Computed values

1. near-interface oxygen vacancy in the HfO<sub>2</sub>/Ga-terminated GaAs(001) stack, 1.1 Å into the amorphous HfO2 from interface 2, the lower cation-terminated (001) face of GaAs against HfO2, at a site bonded to 1 Ga + 2 Hf: HSE06 (remark: one site in one model; this method missed its lab check) isotropic Ga-69 hyperfine coupling of the atom with the most spin (charge state +1) 1117.5 MHz
2. O on N's site with added H near the interface of Si3N4 on the polar faces of GaN, 1.4 Å into the GaN from interface 1, the Ga face, (0001), of GaN against Si3N4: HSE06 (remark: one site in one model; this method missed its lab check) isotropic Ga-69 hyperfine coupling of the atom with the most spin (charge state +1) 1606.4 MHz